First-principles data

Within r²SCAN+rVV10, a hafnium(0001)/cubic lanthanum aluminate (110) stack (remark: this method failed a lab check: work of separation) is found to have a work of separation per unit area of 2.31 J m-2. Within r²SCAN+rVV10 with HSE06 band edges, P4/nmm PbBrF(001) on Fd-3m Si(100) is found to have a valence-band offset (PbBrF minus Si) of -2.42 eV and a conduction-band offset (PbBrF minus Si) of -0.276 eV. a MoNb gate on a-ZrO2 was studied in r²SCAN (remark: a learned potential made the glass; this method failed a lab check: effective work function on HfO₂), where its effective work function (EWF) equals 3.93 eV. Within r²SCAN+rVV10, a Sb2Te(0001)/orthorhombic bismuth vanadate (010) stack (remark: this method failed a lab check: work of separation) is found to have a work of separation per unit area of 0.349 J m-2. a diiron boride (001) contact on copper zinc germanium sulfide (001) was studied in r²SCAN+rVV10 with HSE06 band edges (remark: this method failed a lab check: a barrier's change between two metals on one substrate), where its φ_Bn equals 0.904 eV and its φ_Bp equals 0.758 eV. the β-Ga2O3/β-Ga0.75Al1.25O3 heterojunction, (010) orientation, at the in-plane lattice constant of β-Al0.5Ga1.5O3 was studied in a dielectric-dependent hybrid+SOC (remark: this method failed a lab check: barrier for holes), where its valence-band offset (β-Ga2O3 minus β-Ga0.75Al1.25O3) equals 0.0414 eV. a Tl3Ti gate on a-HfO2 was studied in r²SCAN (remark: a learned potential made the glass; this method failed a lab check: effective work function on HfO₂), where its effective work function (EWF) equals 3.69 eV. F-43m AlP(110) on Fm-3m CaS(100) was studied in r²SCAN+rVV10 with HSE06 band edges, where its valence-band offset (AlP minus CaS) equals 0.361 eV and its conduction-band offset (AlP minus CaS) equals -0.769 eV. KY3F10 (Fm-3m) was studied in r²SCAN, where its density equals 4.29 g/cm^3, its E_hull (compound itself excluded from the hull) equals -2 meV atom⁻¹ and its cohesive energy of the solid equals 5.87 eV atom⁻¹. Measurements on it find a density of 4.28 g/cm³ (cubic, 300 K). Within r²SCAN with HSE06 band edges, an Al3Pb gate on a-Al2O3 (remark: a learned potential made the glass; doubtful) is found to have a φ_Bp of 4.73 eV. Within r²SCAN+rVV10 with HSE06 band edges, a tungsten(110) contact to single-layer arsenene (remark: the sheet didn't stay whole; this method failed a lab check: a barrier's change between two contacts, against spectra) is found to have a φ_Bn of 1.10 eV and a φ_Bp of 1.01 eV. Within r²SCAN+rVV10 with HSE06 band edges, a SrPd5(10-10) contact on trigonal lanthanum oxide (0001) (remark: this method failed a lab check: a barrier's change between two metals on one substrate) is found to have a φ_Bn of 2.93 eV and a φ_Bp of 2.34 eV. a nickel disilicide (110)/barium oxide (100) stack was studied in r²SCAN+rVV10, where its minimum interfacial distance equals 3.39 Å and its interface dipole equals 1.39 eV. a niobium diselenide contact to single-layer platinum ditelluride was studied in r²SCAN+rVV10, where its W_ad (unrelaxed) equals 0.360 J m-2, its interlayer spacing at the contact equals 3.24 Å, its work function Φ of the contact equals 5.81 eV and its vacuum level change (sheet-covered minus bare surface) equals -0.958 eV. Within r²SCAN+rVV10 with HSE06 band edges, the CaZn2P2(0001)/arsenic telluride (100) interface, lattice match 2 is found to have a valence-band offset (CaZn2P2 minus As2Te3) of 0.378 eV and a conduction-band offset (CaZn2P2 minus As2Te3) of 1.21 eV. the In0.1875Al0.125Ga0.6875As/In0.125Al0.125Ga0.75As0.9375Sb0.0625 heterojunction, (001) orientation, at the in-plane lattice constant of GaAs was studied in HSE06+SOC, where its conduction-band offset (In0.125Al0.125Ga0.75As0.9375Sb0.0625 minus In0.1875Al0.125Ga0.6875As) equals 0.0312 eV, its valence-band offset (In0.1875Al0.125Ga0.6875As minus In0.125Al0.125Ga0.75As0.9375Sb0.0625) equals -0.102 eV, its calculated E_g(In0.1875Al0.125Ga0.6875As) equals 1.23 eV and its calculated E_g(In0.125Al0.125Ga0.75As0.9375Sb0.0625) equals 1.16 eV.